{"compound": "BaYAgTe2S", "space_group": "Cmcm, No. 63", "method": "r2SCAN+rVV10", "nearest-neighbour Ag–S distance [Å]": 2.57, "nearest-neighbour Ag–Te distance [Å]": 2.77, "nearest-neighbour Y–S distance [Å]": 2.87, "nearest-neighbour Ba–S distance [Å]": 3.23}
{"compound": "La3Ta2N5S2", "space_group": "I4/mmm, No. 139", "method": "r2SCAN", "nearest-neighbour Ta–N distance [Å]": 1.95, "nearest-neighbour La–N distance [Å]": 2.68, "nearest-neighbour Ta–S distance [Å]": 2.74}
{"compound": "CrV3S8", "space_group": "P-6m2", "method": "r2SCAN+rVV10", "nearest-neighbour Cr–S distance [Å]": 2.31, "nearest-neighbour V–S distance [Å]": 2.34}
{"compound": "ordered Hg0.5Cd0.5S", "space_group": "Pna21, No. 33", "method": "r2SCAN+rVV10", "nearest-neighbour Cd–S distance [Å]": 2.53, "nearest-neighbour Hg–S distance [Å]": 2.55}
{"compound": "spinel NiRh2S4", "method": "r2SCAN", "nearest-neighbour Ni–S distance [Å]": 2.19, "nearest-neighbour Rh–S distance [Å]": 2.37}
{"compound": "GeAs2Se4", "space_group": "R-3m, No. 166", "method": "r2SCAN+rVV10", "nearest-neighbour As–Se distance [Å]": 2.62, "nearest-neighbour Ge–Se distance [Å]": 2.75}
{"compound": "poitevinite (CuSO4·H2O)", "method": "r2SCAN", "nearest-neighbour H–O distance [Å]": 0.98, "nearest-neighbour S–O distance [Å]": 1.46, "nearest-neighbour Cu–O distance [Å]": 1.94}
{"compound": "Sr3Ge2O7", "space_group": "I4/mmm", "method": "r2SCAN", "nearest-neighbour Ge–O distance [Å]": 1.89, "nearest-neighbour Sr–O distance [Å]": 2.50}
{"compound": "CeP5", "space_group": "P21/m, No. 11", "method": "r2SCAN", "nearest-neighbour P–P distance [Å]": 2.17, "nearest-neighbour Ce–P distance [Å]": 3.01}
{"compound": "Cs2PaF7", "space_group": "C2/c, No. 15", "method": "r2SCAN", "nearest-neighbour Pa–F distance [Å]": 2.16, "nearest-neighbour Cs–F distance [Å]": 2.97}
{"compound": "rhombohedral NdAlO3", "method": "r2SCAN", "nearest-neighbour Al–O distance [Å]": 1.90, "nearest-neighbour Nd–O distance [Å]": 2.41}
{"compound": "MgZnPtO4", "space_group": "Imma, No. 74", "method": "r2SCAN", "nearest-neighbour Zn–O distance [Å]": 1.92, "nearest-neighbour Pt–O distance [Å]": 2.03, "nearest-neighbour Mg–O distance [Å]": 2.04}
{"compound": "AgCrSnS4", "space_group": "Imma, No. 74", "method": "r2SCAN", "nearest-neighbour Cr–S distance [Å]": 2.44, "nearest-neighbour Ag–S distance [Å]": 2.46, "nearest-neighbour Sn–S distance [Å]": 2.55}
{"compound": "LiBa2Fe2N3", "space_group": "C2/c, No. 15", "method": "r2SCAN", "nearest-neighbour Fe–N distance [Å]": 1.86, "nearest-neighbour Li–N distance [Å]": 1.98, "nearest-neighbour Ba–N distance [Å]": 2.72}
{"compound": "NaBa3RuO6", "space_group": "R-3c", "method": "r2SCAN", "nearest-neighbour Ru–O distance [Å]": 1.99, "nearest-neighbour Na–O distance [Å]": 2.41, "nearest-neighbour Ba–O distance [Å]": 2.71}
{"compound": "SiTe2", "space_group": "I-42d, No. 122", "method": "r2SCAN+rVV10", "nearest-neighbour Si–Te distance [Å]": 2.52}
{"compound": "Ba5Ta2O10", "space_group": "Cmc21, No. 36", "method": "r2SCAN", "nearest-neighbour Ta–O distance [Å]": 1.88, "nearest-neighbour Ba–O distance [Å]": 2.48}
{"compound": "Tl2CdGeTe4", "space_group": "I-42m, No. 121", "method": "r2SCAN+rVV10", "nearest-neighbour Ge–Te distance [Å]": 2.62, "nearest-neighbour Cd–Te distance [Å]": 2.85, "nearest-neighbour Tl–Te distance [Å]": 3.50}
{"compound": "Ba2Ta6O15(TeO3)2", "space_group": "C2/m", "method": "r2SCAN", "nearest-neighbour Ta–O distance [Å]": 1.86, "nearest-neighbour Te–O distance [Å]": 1.88, "nearest-neighbour Ba–O distance [Å]": 2.78}
{"compound": "Sr3BiAs", "space_group": "Pmmn, No. 59", "method": "r2SCAN+rVV10", "nearest-neighbour Sr–As distance [Å]": 3.14, "nearest-neighbour Sr–Bi distance [Å]": 3.25}
{"compound": "In2F3", "space_group": "C2/m, No. 12", "method": "r2SCAN", "nearest-neighbour In–F distance [Å]": 2.17}
{"compound": "AuIrF6", "space_group": "P-1, No. 2", "method": "r2SCAN+rVV10", "nearest-neighbour Ir–F distance [Å]": 1.90, "nearest-neighbour Au–F distance [Å]": 2.15}
{"compound": "Cu2ZnSnSeS3", "space_group": "P1, No. 1", "method": "r2SCAN", "nearest-neighbour Cu–S distance [Å]": 2.29, "nearest-neighbour Zn–S distance [Å]": 2.34, "nearest-neighbour Cu–Se distance [Å]": 2.44, "nearest-neighbour Sn–S distance [Å]": 2.45}
{"compound": "OsPS", "space_group": "P21/c, No. 14", "method": "r2SCAN", "nearest-neighbour P–S distance [Å]": 2.27, "nearest-neighbour Os–S distance [Å]": 2.32}